DFT results

4H-silicon carbide, Ga incorporated on the C sublattice, lattice site of multiplicity 2 and Wyckoff letter b, bonded to 4 Si, bond lengths averaging 1.88 Å
functional: DD-RSH-CAM
distance from the Ga atom to its nearest neighbour, Si (charge 0): 2.16 Å
displacement of the Ga atom from the lattice site (charge 0): 0.05 Å
distance from the Ga atom to its nearest neighbour, Si (charge -1): 2.15 Å
displacement of the Ga atom from the lattice site (charge -1): 0.00 Å